Simulation summary

Q: What does DFT (r2SCAN) give for tetragonal Ga6IrCa [P4/mmm]?
A: The states at Fermi level with spin-orbit coupling is 0.31 per eV per atom.

Q: What does hybrid DFT (HSE06) give for C14H19IN2 [P-1]?
A: The theoretical band gap is 4.62 eV.